DFT results

formula	space group	case	theory	result
CaSn₄	P3̄m1	-	r2SCAN	magnetic moment 0.00 μB per atom
MgMnO₂	R3̄m	-	r2SCAN	density 4.59 g/cm³; energy above competing phases 38 meV/atom; cohesive energy 5.06 eV/atom
Nb2Cr4C3	Pmma	-	r2SCAN	magnetic moment 0.00 μB per atom
Mn₂Au₂O₅	C2/m	-	r²SCAN+U	largest atomic moment 3.35 μB; magnetisation 0.00 T; lead of parallel spins over the best other order -7 meV per magnetic atom
BeFeN₂	I4̄2d	-	r2SCAN	magnetic moment 0.00 μB per atom
AgFeSiO4	I-4	-	r²SCAN+U	magnetic moment 0.00 μB per atom
GaRuO₄	I4₁md	-	HSE06	computed band gap 1.50 eV
La₅Ti₃O₁₂	P2₁/c	double counting: following, bands: pbesol, kelvin: 600	PBEsol+DMFT at 600 K, paramagnetic	gap of the paramagnet by DMFT 0.7 eV; paramagnet's largest lasting local moment along one axis by DMFT 0.94 μB; largest instantaneous local moment along one axis by DMFT 1.32 μB
CuMgFeO₃	Cc	-	r²SCAN+U	formation energy -1.71 eV per atom
MgMn₄Ge₃	Pnma	-	r2SCAN	largest atomic moment 3.68 μB; magnetisation 0.00 T; size of the spin polarisation at Fermi level 0.00 %; lead of parallel spins over the best other order -6 meV per magnetic atom
Cu₂FeRh₃O₇	P1̄	-	r²SCAN+U	largest atomic moment 3.72 μB; magnetisation 0.00 T; lead of parallel spins over the best other order -143 meV per magnetic atom
Na₂GaNb₂N₅	P3m1	-	r2SCAN	formation energy -0.88 eV per atom
Ti₂Te₃	C2/m	-	r²SCAN+rVV10	largest atomic moment 0.91 μB; magnetisation 0.18 T; size of the spin polarisation at Fermi level 81 %; lead of parallel spins over the best other order 11 meV per magnetic atom
Sr₂ZrReO₆	I4/m	-	r2SCAN	density 6.87 g/cm³; energy above competing phases 33 meV/atom; cohesive energy 6.34 eV/atom
In₂IrO₆	P4₂/mnm	-	HSE06	computed band gap 1.19 eV
Co7Ni	Fm-3m	-	r²SCAN+DMFT at 600 K with a fixed double counting	magnetic ions' share of the states at the poorer edge of the gap by DMFT, taken as 0 if there is no gap or a wide band sets it 0.00 %; mean lasting moment of the Co atoms by DMFT 0.60 μB